We ran PBEsol on Hf in Cmcm (under +0.75% of biaxial strain in the (10-10) plane) and found that its lattice constant a is 3.180 Å, its lattice constant b is 5.439 Å and its cell length c is 5.027 Å.
We ran PBEsol on SrCdF4 in R-3m, no. 166 and found that its lattice constant a is 3.952 Å and its cell length c is 19.22 Å.
We ran LDA on Sn_{As} in InGaAsSb in R3m, no. 160 (on 1 of 7 sublattice sites) and found that its lattice constant a is 4.257 Å, its cell length c is 21.42 Å, its mean dopant–neighbour distance over the 4 closest atoms is 2.657 Å and its ΔV/V (per-atom volumes) is 0.702 %.
When Mg_{Bi} (site 1 of 2) in Bi2GaAlO6 in R3, no. 146 (on 1 of 8 sublattice sites) is calculated with LDA, the lattice constant a is 5.351 Å, the cell length c is 13.21 Å, the mean dopant–neighbour distance over the 6 closest atoms is 2.196 Å and the ΔV/V (per-atom volumes) is -1.974 %.
When Sn_{Al} (next to 2 P and 2 Sb) in Al3PSb2 in Cm, no. 8 (on 1 of 15 sublattice sites) is calculated with PBEsol, the lattice constant a is 7.269 Å, the lattice constant b is 12.57 Å, the cell length c is 4.272 Å, the mean dopant–neighbour distance over the 4 closest atoms is 2.759 Å and the ΔV/V (per-atom volumes) is 1.671 %.
When Cl substituting for S (site 2 of 5) in a sheet of Hf2Zr3S10 (1 in 20) is calculated with r²SCAN, the lattice constant a is 3.667 Å, the lattice constant b is 15.99 Å, the thickness t measured between outermost atomic centres is 2.995 Å, the mean dopant–neighbour distance over the 3 closest atoms is 2.714 Å and the ΔA_atom/A_atom is -0.488 %.
We ran r²SCAN on Ge3Si7 in C2 and found that its lattice constant a is 12.30 Å, its lattice constant b is 5.501 Å and its cell length c is 8.698 Å.
When Zr3TiN4 in R-3m is calculated with PBE, the lattice constant a is 3.199 Å and the cell length c is 31.20 Å.
When face-centered cubic Al is calculated with PBE, the lattice constant a is 4.039 Å. In experiments on it, a = 4.049 Å (fcc).
When I_{Se} (site 3 of 4) in ordered Hf0.75Zr0.25Se2 in P-3m1, no. 164 (on 1 of 24 sublattice sites) is calculated with PBE+D3(BJ), the lattice constant a is 3.720 Å, the cell length c is 24.49 Å, the mean dopant–neighbour distance over the 3 closest atoms is 2.961 Å and the ΔV/V (per-atom volumes) is 0.908 %.
We ran r2SCAN+D3(BJ) on MoSSe in Cm and found that its lattice constant a is 12.79 Å, its lattice constant b is 3.238 Å, its cell length c is 5.594 Å, its calculated density is 5.980 g/cm3, its ⟨dNN⟩ is 2.439 Å and its lattice parameter β (conventional cell) is 97.08 °.
We ran r²SCAN on In substituting for Ca in BaCaW2O8 in I-4 (1 in 4) and found that its lattice constant a is 5.475 Å, its cell length c is 12.00 Å, its mean dopant–neighbour distance over the 8 closest atoms is 2.575 Å and its ΔV/V (per-atom volumes) is 0.240 %.
We ran PBE+D3(BJ) on Ga4TeSe2S in P3m1, no. 156 and found that its lattice constant a is 3.813 Å, its cell length c is 15.90 Å, its calculated density is 4.949 g/cm3, its ⟨dNN⟩ is 2.467 Å, its mean nearest-neighbour (NN) distance of selenium for a coordination number of 3 is 2.487 Å and its mean nearest-neighbour (NN) distance of sulfur for a coordination number of 3 is 2.412 Å.
We ran PBE on HfTiMo2C4 in C2/m, no. 12 and found that its lattice constant a is 10.41 Å, its lattice constant b is 3.102 Å, its cell length c is 5.444 Å, its calculated density is 8.938 g/cm3, its ⟨dNN⟩ is 2.159 Å and its lattice parameter β (conventional cell) is 99.60 °.
We ran PBE on GeSiN2O in Cm, no. 8 and found that its lattice constant a is 5.688 Å, its lattice constant b is 9.200 Å and its cell length c is 5.048 Å.
When Si_{Ga} (3-fold site) in Ga2CS in P3m1, no. 156 (at a (0001) biaxial strain of +2% (ordered structure's axes), site fraction 1/18) is calculated with PBE, the lattice constant a is 3.607 Å, the cell length c is 6.194 Å, the mean dopant–neighbour distance over the 3 closest atoms is 1.952 Å and the ΔV/V (per-atom volumes) is 0.118 %.